compound & symmetry & system & functional & remark & result \\
\hline
Ba1 La1 Si2 Zn2 & P-3m1 & substitutional cadmium on the zinc site, 1 out of 8 & PBEsol & - & density of electronic states g(E) within roughly 0.4 eV on either side of the Fermi level 0.532 states/eV per atom \\
Ag3 Cs4 Cu1 O4 & Fmm2 & - & LDA & - & mixing enthalpy with respect to I4/mmm CsAgO and I4/mmm CsCuO -1.294 meV atom⁻¹ \\
YScCu2O4 & P-3m1 & Cl substituting for O (site 2 of 2), 1 in 16 & PBEsol & - & total magnetic moment per cell 1 μ_B; largest single-site spin moment (m$_{max}$) 0.139 μ_B \\
In3 Rb2 & I4/mmm & - & r2SCAN+D3(BJ) & doubtful: it includes the strain energy of another functional's geometry & enthalpy of formation -0.3 eV atom⁻¹ \\
C3 Ti2 W2 & C2/m & (001) surface plane, t$_{film}$ = 10.3 Å & HSE06 & - & density of electronic states g(E) within roughly 0.2 eV on either side of the Fermi level 0.300 states/eV per atom \\
Ba3MgLa3Se8 & R-3m & neutral Ba vacancy, 30-atom cell & r2SCAN+SOC & - & density of electronic states g(E) within roughly 0.4 eV on either side of the Fermi level 0.001 states/eV per atom \\
Ge1 Ir1 Ti1 & Pnma & (010) surface plane, t$_{film}$ = 7.9 Å & MS-B86bl & doubtful: the gap is so narrow that the bands may be crossed or inverted & calculated E$_g$ (direct) 0.131 eV \\
Ru4RhNi & P3m1 & - & r2SCAN+rVV10 & - & density of electronic states g(E) within roughly 0.2 eV on either side of the Fermi level 0.984 states/eV per atom \\